Calculated properties

the aqueous reaction HOOCCOOH + Ta(O)(OH)2(OTa(O)(OH)2) → Ta(O)(OH)2(OC(O)(C(O)(OH))) + Ta(O)(OH)3, undissociated molecules at 1 mol/L in pure water, no explicit solvent / ωB97M-V/C-PCM//B3LYP-D4 (remark: checked against only a few measurements) / Gibbs energy of reaction at 25 °C 26.3 kJ/mol